Relaxed structures from a DFT study of these cases:
- a Si dangling bond (backed by two O and one Si) with B in place of the Si near the interface of SiO2 on Si(001) (model 2)
- a Si dangling bond (backed by two O and one Si) near the interface of SiO2 on Si(001) (model 2)

They can include metastable forms and reference structures, such as a clean host or a free molecule. Learned potentials proposed many of the starting structures, and made any amorphous part.

A periodic cell (BH5O84Si166, charge -2), relaxed in r2SCAN:
256
Lattice="12.1738 0 0 0 12.1738 0 0.0833 -0.0539 29.9199" pbc="T T T"
H 12.077 8.165 0.038
Si 9.041 6.945 0.221
O 7.836 7.95 0.65
Si 7.013 10.754 0.551
Si 4.09 5.247 0.676
Si 0.926 0.412 0.821
O 8.552 5.571 0.923
H 3.505 1.244 1.085
Si 10.047 3.017 1.074
O 3.849 6.8 1.056
Si 11.14 7.747 1.097
O 2.034 11.42 1.132
Si 4.893 1.761 1.216
Si 0.008 4.095 1.217
Si 10.901 11.643 1.246
O 2.978 9.101 1.868
Si 7.307 8.845 1.95
Si 6.13 0.057 2.221
Si 8.722 4.587 2.234
Si 1.128 2.334 2.297
Si 4.724 3.757 2.373
Si 3.532 7.655 2.419
Si 9.908 1.156 2.463
Si 12.046 6.064 2.464
Si 10.979 9.658 2.457
Si 2.501 10.562 2.452
Si 6.731 4.264 3.534
Si 5.581 8 3.505
Si 7.924 0.658 3.631
Si 9.021 9.182 3.62
Si 4.337 11.496 3.619
Si 2.952 2.994 3.688
Si 1.792 6.671 3.707
Si 10.258 5.456 3.815
Si 0.626 10.216 3.825
Si 11.631 1.811 3.869
Si 6.116 6.12 4.886
Si 3.673 1.16 4.983
Si 7.301 2.473 4.986
Si 9.644 7.344 5.047
Si 4.932 9.709 5.013
Si 8.489 10.989 5.015
Si 2.388 4.832 5.055
Si 0.042 12.102 5.129
Si 10.957 3.656 5.158
Si 1.211 8.426 5.173
Si 4.287 5.473 6.313
Si 1.887 0.555 6.423
Si 5.486 1.821 6.358
Si 9.104 3.023 6.431
Si 7.855 6.689 6.396
Si 3.098 9.087 6.405
Si 6.702 10.351 6.403
Si 10.333 11.528 6.41
Si 0.609 4.258 6.49
Si 11.5 7.872 6.452
Si 6.098 -0.001 7.746
Si 4.88 3.651 7.728
Si 9.74 1.186 7.765
Si 1.248 2.386 7.777
Si 8.501 4.864 7.771
Si 12.148 6.077 7.829
Si 3.675 7.26 7.753
Si 7.281 8.519 7.764
Si 10.942 9.718 7.788
Si 2.476 10.909 7.778
Si 7.927 0.562 9.115
Si 11.585 1.762 9.127
Si 3.071 3.02 9.126
Si 6.687 4.236 9.138
Si 1.839 6.703 9.136
Si 5.466 7.903 9.135
Si 9.11 9.104 9.127
Si 0.621 10.321 9.124
Si 4.292 11.553 9.125
Si 10.322 5.443 9.163
Si 3.668 1.182 10.5
Si 7.296 2.365 10.468
Si 10.949 3.583 10.48
Si 2.452 4.858 10.466
Si 6.095 6.088 10.487
Si 9.733 7.302 10.501
Si 1.229 8.526 10.521
Si 4.876 9.74 10.495
Si 8.535 10.931 10.498
Si 12.199 12.117 10.527
Si 9.125 2.926 11.823
Si 0.615 4.23 11.801
Si 4.271 5.47 11.837
Si 6.705 10.35 11.848
Si 1.866 0.532 11.893
Si 5.492 1.764 11.87
Si 7.918 6.709 11.861
Si 11.55 7.929 11.87
Si 3.051 9.17 11.877
Si 10.368 11.482 11.884
Si 1.266 2.415 13.146
Si 8.511 4.791 13.091
Si 12.129 6.056 13.133
Si 9.715 1.104 13.232
Si 4.914 3.635 13.177
Si 3.678 7.322 13.169
Si 7.364 8.586 13.226
Si 10.993 9.706 13.344
Si 6.043 12.1 13.281
Si 2.446 10.917 13.376
Si 1.779 6.736 14.418
Si 11.613 1.773 14.457
Si 3.108 3 14.507
Si 6.747 4.238 14.529
Si 10.283 5.391 14.457
Si 5.529 7.942 14.513
Si 7.875 0.474 14.63
Si 9.153 9.138 14.718
Si 0.613 10.327 14.801
Si 4.29 11.465 14.785
Si 2.549 4.946 15.671
Si 10.983 3.574 15.79
Si 6.363 6.18 15.794
Si 9.406 7.065 15.849
Si 7.401 2.417 15.855
Si 12.182 0.142 16.039
Si 3.703 1.258 15.989
Si 1.124 8.336 16.051
Si 4.905 9.531 16.152
Si 8.495 10.937 16.199
O 7.876 6.615 16.447
Si 0.642 4.442 16.945
Si 4.234 6.006 16.977
Si 10.107 0.281 17.231
Si 5.603 1.935 17.238
Si 9.35 2.58 17.173
Si 11.418 7.211 17.176
Si 3.225 8.197 17.283
Si 1.837 0.919 17.381
O 12.164 5.814 17.59
Si 6.801 9.823 17.627
O 5.341 3.248 18.175
O 6.105 0.762 18.256
H 2.206 11.961 18.27
Si 1.536 3.03 18.545
O 9.099 3.326 18.649
Si 4.342 4.427 18.667
O 11.02 7.735 18.664
O 2.997 8.516 18.894
O 10.116 10.136 19.02
Si 6.066 11.523 19.038
O 2.944 3.693 19.097
B 7.297 8.285 19.073
Si 10.559 11.656 19.355
O 6.269 7.52 19.567
O 8.547 8.14 19.621
Si 10.102 8.646 19.592
O 4.559 11.361 19.64
O 0.552 2.961 19.842
O 12.121 11.746 19.843
O 5.06 5.106 19.96
Si 8.907 3.148 20.244
O 7.09 11.592 20.31
Si 2.919 8.342 20.495
O 7.933 1.896 20.552
Si 5.46 6.53 20.605
O 9.681 12.119 20.648
O 2.372 0.064 20.846
O 10.339 2.839 20.927
O 1.397 7.951 20.92
Si 8.167 0.37 21.043
O 8.255 4.45 20.97
O 4.072 7.294 20.999
O 10.869 8.675 21.014
Si 3.677 11.273 20.982
Si 11.919 2.759 21.211
O 3.215 9.75 21.218
Si 0.787 12.133 21.181
Si 12.145 7.934 21.7
O 0.2 1.327 21.808
O 11.696 6.386 21.79
O 6.396 6.095 21.872
O 4.589 11.691 22.245
O 0.083 3.865 22.324
Si 7.339 4.823 22.267
O 0.653 10.976 22.276
H 8.009 0.252 22.495
O 6.511 3.491 22.713
Si 11.991 5.316 22.95
O 0.09 8.641 23.167
Si 12.214 10.219 23.546
O 8.243 5.22 23.561
O 4.966 1.591 23.724
O 1.141 5.813 23.709
Si 4.607 0.022 23.772
O 10.705 10.771 23.772
O 10.8 5.354 24.026
Si 6.096 2.682 24.058
O 3.143 11.936 24.415
Si 9.416 4.81 24.609
O 9.572 3.199 24.727
O 5.712 11.431 24.655
O 7.342 1.906 24.762
O 8.2 10.646 24.762
O 6.307 8.896 24.947
O 0.961 10.509 24.854
O 3.229 5.243 24.996
O 5.605 6.362 24.954
Si 9.719 11.112 25.01
O 5.469 3.753 25.08
O 9.65 0.556 25.202
Si 1.644 5.423 25.181
Si 8.83 1.94 25.418
Si 6.725 10.403 25.359
Si 4.731 5.111 25.498
Si 2.379 10.996 25.481
O 0.97 3.993 25.591
Si 6.034 7.617 25.881
O 3.302 9.724 25.867
O 9.169 5.475 26.065
O 1.274 6.639 26.188
O 10.306 10.194 26.201
O 2.912 2.49 26.533
O 7.363 7.266 26.728
O 0.45 1.572 26.807
Si 1.373 2.929 26.758
O 4.832 7.919 26.917
O 2.141 11.773 26.873
O 8.741 2.232 26.999
O 6.678 10.534 26.985
O 4.707 5.171 27.112
H 3.615 2.636 27.178
Si 8.254 6.035 27.281
Si 3.717 9.019 27.278
O 12.005 8.517 27.477
Si 1.079 7.446 27.586
Si 11.112 9.889 27.561
Si 0.893 0.246 27.669
O 7.274 4.821 27.742
O 11.995 11.224 27.826
O 2.409 8.322 27.919
O 5.404 2.922 28.07
O 1.133 3.714 28.129
O 5.51 0.306 28.24
Si 5.743 4.513 28.154
O 4.41 10.076 28.299
Si 5.837 10.878 28.367
O 9.252 0.156 28.478
Si 8.861 1.728 28.522
O 9.132 6.587 28.523
O 0.911 6.289 28.72
O 9.983 9.8 28.736
Si 5.848 1.682 29.041
O 1.266 0.749 29.161
O 7.442 1.854 29.278
Si 1.296 4.796 29.303
O 9.878 2.65 29.369
O 5.473 5.132 29.608
Si 9.373 11.102 29.583
O 2.872 4.734 29.734

A periodic cell (BH5O84Si166), relaxed in r2SCAN:
256
Lattice="12.1738 0 0 0 12.1738 0 0.0833 -0.0539 29.9199" pbc="T T T"
H 12.115 8.183 0.054
Si 9.059 6.954 0.207
Si 7.018 10.753 0.541
Si 4.1 5.25 0.668
O 7.845 7.942 0.659
Si 0.93 0.41 0.813
O 8.593 5.583 0.932
H 3.521 1.231 1.118
Si 10.053 3.011 1.077
O 3.857 6.801 1.057
Si 11.157 7.756 1.09
O 2.038 11.422 1.141
Si 4.905 1.762 1.219
Si 0.018 4.097 1.211
Si 10.902 11.645 1.251
Si 7.31 8.845 1.94
O 2.981 9.099 1.886
Si 6.14 0.056 2.214
Si 8.728 4.59 2.228
Si 1.127 2.336 2.294
Si 4.73 3.759 2.371
Si 3.534 7.649 2.416
Si 9.914 1.153 2.473
Si 12.048 6.066 2.46
Si 10.986 9.657 2.462
Si 2.507 10.564 2.454
Si 6.735 4.268 3.535
Si 5.583 7.996 3.507
Si 7.926 0.659 3.635
Si 9.027 9.184 3.621
Si 4.347 11.493 3.616
Si 2.951 3.001 3.681
Si 1.79 6.671 3.704
Si 10.269 5.452 3.82
Si 0.63 10.219 3.827
Si 11.64 1.81 3.871
Si 6.126 6.12 4.899
Si 3.673 1.159 4.978
Si 7.305 2.473 4.994
Si 9.634 7.343 5.045
Si 4.934 9.708 5.017
Si 8.488 10.989 5.018
Si 2.387 4.833 5.054
Si 0.044 12.103 5.127
Si 10.967 3.65 5.16
Si 1.216 8.424 5.168
Si 4.288 5.469 6.313
Si 1.891 0.555 6.42
Si 5.485 1.82 6.354
Si 9.109 3.027 6.432
Si 7.854 6.694 6.409
Si 11.497 7.877 6.436
Si 3.099 9.084 6.404
Si 6.701 10.35 6.406
Si 10.333 11.532 6.405
Si 0.614 4.261 6.49
Si 6.093 0 7.742
Si 4.88 3.648 7.723
Si 3.677 7.262 7.75
Si 9.74 1.184 7.766
Si 1.25 2.388 7.777
Si 8.497 4.864 7.775
Si 12.139 6.079 7.823
Si 7.276 8.521 7.773
Si 10.935 9.718 7.784
Si 2.48 10.909 7.776
Si 7.923 0.568 9.112
Si 11.588 1.763 9.127
Si 3.068 3.022 9.124
Si 6.684 4.237 9.137
Si 1.831 6.703 9.127
Si 5.462 7.904 9.139
Si 9.107 9.107 9.129
Si 0.62 10.319 9.119
Si 4.29 11.556 9.125
Si 10.319 5.447 9.165
Si 3.668 1.183 10.501
Si 7.291 2.369 10.469
Si 10.948 3.582 10.476
Si 2.443 4.861 10.462
Si 6.092 6.088 10.491
Si 9.726 7.305 10.498
Si 1.225 8.524 10.514
Si 4.868 9.742 10.499
Si 8.529 10.932 10.496
Si 12.199 12.117 10.522
Si 9.12 2.928 11.821
Si 0.61 4.232 11.798
Si 4.262 5.474 11.835
Si 6.698 10.353 11.845
Si 1.865 0.539 11.892
Si 5.49 1.766 11.87
Si 7.913 6.71 11.861
Si 11.545 7.928 11.863
Si 3.042 9.173 11.88
Si 10.367 11.484 11.881
Si 1.258 2.419 13.147
Si 8.503 4.793 13.091
Si 12.125 6.056 13.133
Si 9.713 1.106 13.23
Si 4.906 3.634 13.168
Si 3.666 7.327 13.17
Si 7.355 8.586 13.221
Si 10.988 9.708 13.341
Si 6.038 12.104 13.276
Si 2.44 10.92 13.381
Si 1.768 6.74 14.42
Si 11.608 1.772 14.457
Si 3.101 3.004 14.501
Si 6.74 4.234 14.521
Si 10.281 5.388 14.457
Si 5.52 7.949 14.511
Si 7.871 0.475 14.622
Si 9.137 9.148 14.712
Si 0.602 10.33 14.803
Si 4.288 11.471 14.781
Si 2.551 4.954 15.667
Si 10.988 3.573 15.788
Si 6.355 6.178 15.787
Si 9.396 7.074 15.837
Si 7.4 2.417 15.853
Si 12.173 0.146 16.042
Si 3.695 1.262 15.986
Si 1.112 8.338 16.055
Si 4.896 9.534 16.154
Si 8.484 10.939 16.2
O 7.869 6.615 16.424
Si 0.649 4.439 16.949
Si 4.227 6.011 16.984
Si 10.103 0.276 17.237
Si 5.6 1.936 17.236
Si 9.349 2.584 17.177
Si 11.406 7.21 17.183
Si 3.213 8.205 17.294
Si 1.83 0.913 17.382
O 12.157 5.812 17.571
Si 6.793 9.826 17.631
O 6.095 0.757 18.241
O 5.346 3.262 18.151
H 2.201 11.939 18.248
Si 1.534 3.022 18.555
O 9.099 3.331 18.643
Si 4.341 4.425 18.673
O 10.995 7.716 18.665
O 2.999 8.519 18.897
O 10.12 10.127 19.004
Si 6.054 11.527 19.043
O 2.948 3.68 19.088
B 7.288 8.28 19.078
Si 10.553 11.644 19.365
O 6.257 7.517 19.559
O 8.536 8.147 19.625
Si 10.094 8.644 19.599
O 4.546 11.363 19.632
O 0.545 2.957 19.839
O 12.115 11.749 19.838
O 5.059 5.105 19.957
Si 8.904 3.147 20.244
O 7.082 11.592 20.305
O 7.93 1.89 20.529
Si 2.917 8.343 20.505
Si 5.457 6.528 20.612
O 9.668 12.103 20.65
O 2.365 0.062 20.834
O 10.336 2.829 20.916
O 1.393 7.956 20.914
Si 8.157 0.371 21.044
O 8.252 4.447 20.966
O 4.068 7.29 20.997
O 10.868 8.677 21.013
Si 3.672 11.277 20.985
Si 11.914 2.756 21.215
O 3.22 9.751 21.22
Si 0.782 12.129 21.182
Si 12.143 7.935 21.704
O 0.196 1.323 21.806
O 11.699 6.386 21.787
O 6.398 6.094 21.869
O 4.588 11.703 22.239
O 0.078 3.866 22.318
Si 7.343 4.822 22.27
O 0.649 10.97 22.272
H 7.994 0.264 22.495
O 6.515 3.492 22.717
Si 11.995 5.317 22.949
O 0.088 8.64 23.169
Si 12.214 10.218 23.548
O 8.251 5.222 23.558
O 4.968 1.594 23.727
O 1.149 5.807 23.705
Si 4.608 0.026 23.771
O 10.707 10.773 23.777
O 10.808 5.356 24.028
Si 6.1 2.681 24.062
O 3.145 11.933 24.412
Si 9.423 4.813 24.607
O 9.576 3.201 24.732
O 5.714 11.432 24.651
O 7.345 1.904 24.765
O 8.203 10.649 24.77
O 0.963 10.506 24.855
O 3.231 5.235 25.008
O 5.609 6.362 24.956
O 6.309 8.897 24.952
Si 9.723 11.115 25.015
O 5.478 3.752 25.09
O 9.655 0.558 25.213
Si 1.645 5.417 25.179
Si 8.833 1.942 25.419
Si 6.726 10.406 25.355
Si 4.736 5.11 25.501
Si 2.383 10.994 25.478
O 0.966 3.99 25.593
Si 6.037 7.617 25.881
O 3.306 9.723 25.869
O 9.176 5.479 26.064
O 1.272 6.632 26.189
O 10.309 10.201 26.211
O 2.906 2.467 26.528
O 7.364 7.268 26.735
O 0.443 1.568 26.814
Si 1.372 2.922 26.752
O 4.837 7.917 26.922
O 2.142 11.768 26.874
O 8.739 2.236 27.005
O 6.676 10.542 26.987
O 4.718 5.171 27.118
H 3.616 2.639 27.156
Si 8.262 6.039 27.274
Si 3.718 9.013 27.276
O 12.005 8.51 27.487
Si 1.082 7.442 27.581
Si 11.12 9.886 27.562
Si 0.895 0.242 27.666
O 7.293 4.824 27.757
O 12 11.219 27.849
O 2.411 8.316 27.921
O 5.421 2.924 28.078
O 1.145 3.705 28.131
Si 5.76 4.517 28.151
O 5.5 0.302 28.261
O 4.408 10.068 28.308
Si 5.826 10.875 28.357
O 9.271 0.16 28.485
Si 8.863 1.729 28.52
O 9.144 6.595 28.52
O 0.918 6.288 28.726
O 9.991 9.795 28.747
Si 5.856 1.683 29.04
O 1.271 0.748 29.163
O 7.449 1.832 29.293
Si 1.307 4.795 29.291
O 9.87 2.654 29.384
O 5.486 5.128 29.613
Si 9.382 11.101 29.574
O 2.876 4.725 29.75

A periodic cell (BH5O84Si166), relaxed in HSE06:
256
Lattice="12.1738 0 0 0 12.1738 0 0.0833 -0.0539 29.9199" pbc="T T T"
H 12.087 8.159 0.068
Si 9.036 6.943 0.231
Si 7.023 10.747 0.555
Si 4.1 5.253 0.686
O 7.826 7.927 0.69
Si 0.929 0.405 0.834
O 8.585 5.573 0.959
Si 10.044 3.008 1.101
O 3.89 6.802 1.09
Si 11.135 7.746 1.111
H 3.52 1.226 1.167
Si 4.907 1.754 1.244
Si 0.005 4.096 1.231
O 2.039 11.426 1.17
Si 10.906 11.638 1.278
O 2.983 9.097 1.908
Si 7.305 8.844 1.963
Si 6.147 0.049 2.23
Si 1.123 2.337 2.304
Si 8.728 4.585 2.256
Si 4.736 3.757 2.383
Si 3.54 7.652 2.437
Si 9.917 1.148 2.493
Si 12.039 6.063 2.481
Si 10.985 9.648 2.482
Si 2.509 10.56 2.473
Si 5.584 8.002 3.53
Si 6.734 4.264 3.554
Si 9.025 9.184 3.636
Si 4.352 11.491 3.628
Si 7.929 0.656 3.65
Si 2.952 3 3.685
Si 1.788 6.67 3.713
Si 10.267 5.451 3.841
Si 0.63 10.213 3.84
Si 11.642 1.81 3.883
Si 6.127 6.12 4.91
Si 3.675 1.159 4.981
Si 7.306 2.469 5.005
Si 4.935 9.712 5.033
Si 8.489 10.989 5.031
Si 2.387 4.831 5.057
Si 9.632 7.344 5.057
Si 0.044 12.101 5.134
Si 10.969 3.648 5.172
Si 1.217 8.42 5.179
Si 4.287 5.468 6.315
Si 1.892 0.554 6.42
Si 5.484 1.819 6.359
Si 9.11 3.024 6.439
Si 7.853 6.693 6.417
Si 11.497 7.876 6.441
Si 3.099 9.083 6.411
Si 6.703 10.351 6.416
Si 10.335 11.53 6.41
Si 0.617 4.261 6.495
Si 6.093 0.001 7.745
Si 4.881 3.648 7.723
Si 9.742 1.182 7.768
Si 1.253 2.387 7.775
Si 8.498 4.863 7.777
Si 12.14 6.078 7.825
Si 3.678 7.26 7.75
Si 7.276 8.521 7.776
Si 10.936 9.717 7.786
Si 2.479 10.91 7.776
Si 7.924 0.568 9.109
Si 11.591 1.762 9.122
Si 3.07 3.022 9.121
Si 6.684 4.236 9.135
Si 1.832 6.704 9.124
Si 5.462 7.903 9.137
Si 9.108 9.106 9.128
Si 0.621 10.319 9.116
Si 4.29 11.556 9.121
Si 10.32 5.446 9.163
Si 3.669 1.183 10.495
Si 7.292 2.368 10.461
Si 10.949 3.58 10.467
Si 2.445 4.862 10.454
Si 6.094 6.088 10.484
Si 9.727 7.304 10.492
Si 1.226 8.524 10.508
Si 4.867 9.743 10.491
Si 8.531 10.933 10.49
Si 12.201 12.117 10.515
Si 9.122 2.925 11.808
Si 0.611 4.233 11.784
Si 4.264 5.475 11.824
Si 6.697 10.356 11.832
Si 1.867 0.538 11.881
Si 5.492 1.765 11.86
Si 7.914 6.71 11.851
Si 11.546 7.929 11.853
Si 3.043 9.174 11.869
Si 10.369 11.484 11.87
Si 1.257 2.42 13.129
Si 8.505 4.789 13.072
Si 12.124 6.055 13.116
Si 9.713 1.104 13.217
Si 4.91 3.635 13.152
Si 3.668 7.328 13.154
Si 7.355 8.59 13.203
Si 10.991 9.711 13.328
Si 6.038 12.103 13.264
Si 2.442 10.921 13.368
Si 11.609 1.772 14.437
Si 10.281 5.381 14.434
Si 1.768 6.743 14.396
Si 3.102 3.004 14.476
Si 6.746 4.23 14.501
Si 5.522 7.954 14.49
Si 7.873 0.472 14.606
Si 9.136 9.152 14.688
Si 0.606 10.333 14.786
Si 4.288 11.471 14.767
Si 2.553 4.956 15.634
Si 7.402 2.412 15.834
Si 10.989 3.57 15.768
Si 6.363 6.181 15.754
Si 9.396 7.074 15.801
Si 12.18 0.152 16.019
Si 3.692 1.268 15.962
Si 1.114 8.338 16.029
Si 4.899 9.534 16.137
Si 8.484 10.937 16.18
O 7.873 6.62 16.39
Si 0.652 4.446 16.917
Si 4.233 6.016 16.939
Si 11.404 7.213 17.145
Si 10.109 0.271 17.205
Si 5.596 1.942 17.211
Si 9.351 2.577 17.155
Si 3.213 8.199 17.265
Si 1.828 0.939 17.36
O 12.153 5.817 17.524
Si 6.79 9.838 17.617
O 5.348 3.277 18.108
O 6.072 0.765 18.223
H 2.198 11.977 18.239
Si 1.543 3.051 18.532
O 9.097 3.314 18.623
Si 4.353 4.442 18.635
O 10.982 7.708 18.625
O 2.993 8.484 18.871
O 2.961 3.703 19.049
O 10.169 10.126 18.971
Si 6.05 11.54 19.028
B 7.299 8.299 19.067
Si 10.572 11.648 19.335
O 6.279 7.533 19.555
O 8.547 8.18 19.605
Si 10.111 8.647 19.57
O 4.553 11.367 19.633
O 0.572 3.005 19.827
O 12.126 11.78 19.818
O 5.074 5.126 19.912
Si 8.92 3.145 20.226
O 7.086 11.606 20.279
O 7.955 1.889 20.532
Si 2.922 8.327 20.48
Si 5.475 6.534 20.59
O 9.673 12.092 20.609
O 2.371 0.055 20.827
O 10.361 2.839 20.878
O 1.406 7.934 20.905
Si 8.172 0.364 21.022
O 8.268 4.439 20.957
O 4.086 7.292 20.977
O 10.89 8.666 20.977
Si 3.673 11.266 20.977
Si 0.788 -0.024 21.165
Si 11.934 2.784 21.192
O 3.213 9.741 21.182
Si 12.156 7.937 21.691
O 0.224 1.355 21.777
O 6.409 6.081 21.844
O 11.699 6.398 21.806
O 4.573 11.669 22.247
O 0.07 3.882 22.312
Si 7.353 4.814 22.256
O 0.623 11.006 22.262
H 8.02 0.236 22.472
O 6.524 3.487 22.705
Si 11.985 5.323 22.961
O 0.099 8.665 23.142
O 8.252 5.211 23.549
Si 12.216 10.236 23.537
O 4.992 1.574 23.7
O 1.133 5.803 23.729
Si 4.619 0.011 23.769
O 10.709 10.772 23.794
Si 6.098 2.682 24.047
O 10.796 5.354 24.036
O 3.167 11.941 24.436
Si 9.411 4.817 24.616
O 5.729 11.418 24.641
O 7.341 1.927 24.775
O 9.57 3.21 24.763
O 0.978 10.52 24.831
O 8.209 10.633 24.794
O 3.214 5.253 25.027
O 5.599 6.359 24.959
O 6.313 8.888 24.97
Si 9.723 11.117 25.027
O 5.441 3.749 25.051
O 9.638 0.56 25.209
Si 1.63 5.423 25.202
Si 8.825 1.945 25.433
Si 6.728 10.397 25.367
Si 4.723 5.107 25.494
Si 2.382 11.005 25.483
O 0.961 3.998 25.628
Si 6.022 7.608 25.892
O 3.292 9.733 25.893
O 9.152 5.492 26.066
O 1.25 6.637 26.207
O 10.318 10.219 26.229
O 2.894 2.466 26.549
Si 1.367 2.928 26.782
O 7.336 7.254 26.76
O 0.434 1.581 26.855
O 4.813 7.908 26.916
O 2.121 11.78 26.872
O 8.737 2.216 27.021
O 6.662 10.546 26.996
O 4.723 5.149 27.109
H 3.606 2.635 27.171
Si 8.242 6.032 27.29
Si 3.707 9.009 27.287
O 12.002 8.521 27.508
Si 1.071 7.446 27.597
Si 11.118 9.896 27.581
Si 0.891 0.247 27.687
O 7.282 4.808 27.766
O 2.403 8.313 27.932
O 12 11.223 27.873
O 5.403 2.91 28.096
O 1.161 3.713 28.161
Si 5.749 4.5 28.155
O 5.479 0.286 28.29
O 4.413 10.045 28.325
Si 5.822 10.864 28.372
O 9.275 0.166 28.525
Si 8.852 1.726 28.542
O 9.115 6.583 28.543
O 0.905 6.294 28.741
O 9.991 9.804 28.763
Si 5.839 1.668 29.056
O 1.273 0.736 29.186
O 7.431 1.816 29.297
Si 1.295 4.807 29.316
O 9.841 2.661 29.412
O 5.463 5.118 29.608
Si 9.385 11.101 29.6
O 2.852 4.751 29.803
